DFT results

AlSb(110) surface, film 4.4 angstroms in thickness; LDA; EA 3.89 eV; vs lab value: electron affinity = 3.65 eV (single crystal, (110) face, photoelectric threshold minus gap)
Mo2W(0001) surface (No. 164), film 5.4 angstroms in thickness; PBEsol; average DOS within approximately ±0.2 eV of the Fermi level 1.148 states/eV per atom
Ag2AlGaO4 (No. 164), Si replacing Ga, 1 out of 4; PBEsol; cell parameter a 2.907 Å; c-axis lattice parameter 12.43 Å; mean distance between the dopant and its 6 nearest neighbours 1.829 Å; atomic volume change ΔΩ/Ω0 -0.629 %
BiSbSeTe2 (R3m), sheet, 1 layer; LAK (remark: doubtful); valence band maximum below the vacuum level 5.21 eV
Ag3Cu2In (No. 187), Au replacing Ag (next to 12 Ag), 1 out of 12; PBEsol; average DOS within approximately ±0.4 eV of the Fermi level 0.281 states/eV per atom
InO7ScSi2 (No. 5); PBE (remark: doubtful: it includes the strain energy of another functional's geometry); E_form -2.70 eV per atom
B2 CoSi; PBEsol; maximum local spin moment 0.542 μB
Cs2ClI (P4/mmm); r2SCAN; calculated bandgap energy 4.70 eV
S3SeSnTi (No. 156), neutral O interstitial, +1.6% biaxial strain in the (0001) plane, 24-atom supercell; PBE+D3(BJ); maximum host-atom displacement 1.126 Å
NbO4Ti, film, in (100) orientation,, ~10 Å thick ({110} of the parent tetragonal lattice), outermost O replaced by S; PBEsol; E_vac − EF 5.30 eV
NiAs-type CrTe (P63/mmc), (10-10) surface, 14.0 Å film; PBEsol; average nearest-neighbor distance 2.752 Å; slab thickness d between the centres of the outermost atoms 12.90 Å; closest atom–atom distance 2.744 Å
In2Bi (P63/mmc); LDA (remark: doubtful); average DOS within approximately ±0.2 eV of the Fermi level 0.438 states/eV per atom
AlAs2In2Sb (No. 156), Mg replacing In (next to 3 As and 1 Sb), -1.6% biaxial strain in the (0001) plane (indexed on the ordered cell), 25% Mg doping; HSE06 (remark: doubtful); net spin magnetisation per cell 0.500 μB; maximum local spin moment 0.198 μB
NiAs-type NiBi (P63/mmc), (10-10) surface, 3.6 Å film; LDA (remark: doubtful: it includes the strain energy of another functional's geometry); surface energy σ 1.01 J m-2
AsGa3Sb2(100) surface (No. 119), film 6.3 angstroms in thickness; LDA (remark: doubtful); E_vac − EF 4.80 eV
CdHgSSe (R3m), Au substituting for Cd, 1 in 7; AM05 (remark: doubtful); net spin magnetisation per cell 0.461 μB; maximum local spin moment 0.102 μB
Cu3S2Se2Ta (No. 35); r2SCAN; reciprocal of the direction-averaged inverse hole effective mass 0.696 m₀; formation energy referenced to the P-43m phases of Cu3TaS4 and Cu3TaSe4 -3.210 meV/atom
SnSb2Se2Te2 (R3m), Al substituting for Sn, 1 in 4; rVV10; ΔE_sub 0.07 eV
ordered Mg0.5Cd0.5Cl2, nanosheet; revPBE+D3; valence band maximum below the vacuum level 7.85 eV
Al2Co(11-20) surface (No. 164), film 4.1 angstroms in thickness; PBEsol; calculated bandgap energy 0.00 eV
ordered Ti0.75Zr0.25O2 (No. 25), neutral missing O atom (site 5 of 6), vs. pure elements, 48 atoms/cell; r2SCAN; E_f 5.91 eV
Cu3Rh (No. 65); PBEsol; average DOS within approximately ±0.4 eV of the Fermi level 0.670 states/eV per atom
Ag2GeMgTe4 (No. 5); LDA (remark: doubtful: the gap is so narrow that the bands may be crossed or inverted); calculated bandgap energy 0.11 eV
diamond-cubic Ge (Fd-3m), (110) surface, 8.1 Å film, hydrogen-capped; PBE; valence band maximum below the vacuum level 4.50 eV
BrIPb (No. 160), nanosheet, 2L; HSE06@PBE; calculated bandgap energy 3.28 eV
trigonal Se (No. 154), Bi substitutional, +1.6% biaxial strain in the (0001) plane, 1/27 doping; PBEsol (remark: doubtful); net spin magnetisation per cell 0.160 μB; maximum local spin moment 0.028 μB
monoclinic ZrO2 (P21/c), (010) surface, 10.5 Å film; HSE06@PBE; valence band maximum below the vacuum level 4.85 eV
GaInS3(11-20) surface (No. 161), film 6.4 angstroms in thickness; HSE06@PBE; valence band maximum below the vacuum level 6.86 eV
AlB3N2P2 (Cm), sheet, 2 layers; HSE06@PBE (remark: doubtful); EA 3.40 eV
rock salt InTe; r2SCAN; cell parameter a 6.232 Å; vs lab value: a = 6.154 Å (NaCl type, metastable, retained from high pressure, X-ray powder diffraction)
CMo2N2Nb(11-20) surface (No. 156), film 7.3 angstroms in thickness; r2SCAN; average DOS within approximately ±0.2 eV of the Fermi level 0.455 states/eV per atom
ordered Hf0.75Ti0.25N (No. 221), Nb replacing Ti, 1 out of 4; SCAN (remark: doubtful: it includes the strain energy of another functional's geometry); ΔE_sub 1.69 eV